When PtAg8 (I4/mmm) is calculated with r2SCAN+D3(BJ)+SOC, the density of states within about 0.4 eV of the Fermi level is 0.256 states/eV per atom.
When the point defect P_B (site 1 of 3) in YB4 (P4/mbm, No. 127) (1-in-32 replacement) is calculated with r2SCAN+SOC, the density of states within about 0.4 eV of the Fermi level is 0.124 states/eV per atom.